## TaCo3Al2 (space group P4/mmm)
DFT-r2SCAN results
average DOS within approximately ±0.2 eV of the Fermi level: 0.444 states/eV per atom
shear modulus (VRH average): 121.9 GPa
E_VRH: 307.3 GPa
elastic stiffness constant C11: 357.2 GPa
elastic stiffness constant C12: 145.3 GPa
elastic stiffness constant C13: 138.8 GPa

## anti-CdI2-type tantalum hemicarbide, shear strain of +2.25% between the [1-100] and [0001] directions
DFT-r2SCAN results
remark: doubtful: the k-mesh, or the interpolation on it, may be too coarse
average DOS within approximately ±0.2 eV of the Fermi level: 0.230 states/eV per atom

## SrLaGa8 (space group C2/m), +1.5% biaxial strain in the (001) plane
DFT-r2SCAN results
average DOS within approximately ±0.2 eV of the Fermi level: 0.281 states/eV per atom

## titanium diselenide (TiSe2) (space group P6_3mc), biaxially strained by -0.8% in the (0001) plane
DFT (LDA) results
average DOS within approximately ±0.2 eV of the Fermi level: 0.339 states/eV per atom

## TaTi4W5 (space group P4/mmm)
LAK results
average DOS within approximately ±0.2 eV of the Fermi level: 1.427 states/eV per atom

## CdO (space group Fm-3m), on the lattice of CaO
DFT (LDA) results
average DOS within approximately ±0.2 eV of the Fermi level: 0.251 states/eV per atom
average v_F: 2.299 10⁵ m/s
shear modulus (VRH average): 42.47 GPa
E_VRH: 114.3 GPa
elastic stiffness constant C11: 168.4 GPa
elastic stiffness constant C12: 101.4 GPa

## PtAgF6 (space group R-3), +3% uniaxial strain parallel to [1-100]
mBEEF results
average DOS within approximately ±0.2 eV of the Fermi level: 1.000 states/eV per atom

## YLiGa (space group C2/m)
PBEsol+SOC results
average DOS within approximately ±0.2 eV of the Fermi level: 0.563 states/eV per atom

## dizirconium silicide (Zr2Si) (space group I4/mcm), ε = +1.5% along [001], all other strain components zero
DFT-PBEsol results
average DOS within approximately ±0.2 eV of the Fermi level: 0.585 states/eV per atom
strain energy: 3.337 meV atom⁻¹
longitudinal stress in uniaxial tension (+) or compression (−): 3.534 GPa

## tungsten phosphide (WP) (space group Fm-3m)
DFT-HSE06 results
average DOS within approximately ±0.2 eV of the Fermi level: 0.888 states/eV per atom
average v_F: 6.181 10⁵ m/s

## Ta5C3P2 (space group R-3m), -1.5% uniaxial strain parallel to [0001]
DFT-PBEsol results
average DOS within approximately ±0.2 eV of the Fermi level: 0.281 states/eV per atom
strain energy: 2.858 meV atom⁻¹
longitudinal stress in uniaxial tension (+) or compression (−): -4.837 GPa

## CaAuBi (space group P4/nmm)
DFT-r2SCAN results
average DOS within approximately ±0.2 eV of the Fermi level: 0.211 states/eV per atom